DFT results

1. rhombohedral TaMn2Se6 (space group No. 148): r²SCAN+rVV10 G 21 GPa, E 53 GPa
2. platinum (Pt): r²SCAN+rVV10 G 55 GPa, E 155 GPa; vs lab value: shear modulus 62 GPa, Young's modulus 167 GPa (thin rod)
3. monoclinic Sc8As4Se3 (space group No. 12): PBEsol G 53 GPa, E 130 GPa
4. tetragonal CaThAs2O8 (space group No. 119): r²SCAN G 46 GPa, E 124 GPa
5. tetragonal Y15C19 (space group No. 128): r²SCAN G 75 GPa, E 186 GPa
6. RuVTe3 (space group P21/m): r²SCAN+rVV10 G 20 GPa, E 51 GPa
7. orthorhombic cesium telluride (Cs2Te) (space group No. 62): r²SCAN+rVV10 G 5 GPa, E 12 GPa
8. rhombohedral MgCeN2 (space group No. 166): r²SCAN G 61 GPa, E 159 GPa
9. Zn2GeS4 (space group I-42m): r²SCAN G 28 GPa, E 69 GPa
10. tetragonal Mg2Rb3Br7 (space group No. 139): r²SCAN+rVV10 G 11 GPa, E 28 GPa
11. Bi3Sb (space group R3m): r²SCAN+rVV10 G 20 GPa, E 50 GPa
12. rhombohedral rubidium hexafluoroarsenate (RbAsF6) (space group No. 148): r²SCAN+rVV10 G 12 GPa, E 31 GPa
13. triclinic SnTi3Ca4Si4O20 (space group No. 2): r²SCAN G 70 GPa, E 178 GPa
14. Ca3Al2O6 (space group R-3): r²SCAN G 57 GPa, E 146 GPa; vs lab value: Ca3Al2O6 (Pa-3): Young's modulus 145 GPa
15. rhombohedral strontium arsenate (Sr3(AsO4)2) (space group No. 166): r²SCAN+rVV10 G 48 GPa, E 124 GPa
16. tetragonal lead metastannate (PbSnO3) (space group No. 87): r²SCAN G 21 GPa, E 54 GPa
17. Zr2TaC2 (space group C2/m): r²SCAN G 112 GPa, E 281 GPa
18. trigonal In2MgY3 (space group No. 164): r²SCAN+rVV10 G 35 GPa, E 88 GPa
19. hexagonal Sn3Th5 (space group No. 193): r²SCAN+rVV10 G 39 GPa, E 101 GPa
20. K2Ga4O7 (space group P21/c): r²SCAN+rVV10 G 37 GPa, E 92 GPa
21. monoclinic LiPr2C2N4F3 (space group No. 15): r²SCAN+rVV10 G 44 GPa, E 116 GPa
22. tetragonal Mn2ZnF6 (space group No. 136): r²SCAN+U G 32 GPa, E 86 GPa
23. BaCu2Al3 (space group Cmcm): r²SCAN+rVV10 G 55 GPa, E 134 GPa
24. orthorhombic TiZnK2O4 (space group No. 29): r²SCAN G 24 GPa, E 63 GPa
25. orthorhombic Y3Ge5: PBEsol G 51 GPa, E 127 GPa
26. triclinic AgTi8O40S7 (space group No. 1): r²SCAN G 35 GPa, E 87 GPa
27. huebnerite manganese tungstate: r²SCAN G 56 GPa, E 149 GPa
28. tetragonal thallium tetracyanoborate (TlBC4N4) (space group No. 88): r²SCAN G 7 GPa, E 18 GPa
29. ZnInGaSe4 (space group I-4): r²SCAN+rVV10 G 23 GPa, E 58 GPa
30. rhombohedral InRh3Mg3 (space group No. 166): r²SCAN G 62 GPa, E 158 GPa
31. rhombohedral AlCo3Sc2 (space group No. 166): r²SCAN+rVV10 G 54 GPa, E 141 GPa
32. orthorhombic AlLa3O6 (space group No. 36): r²SCAN G 49 GPa, E 130 GPa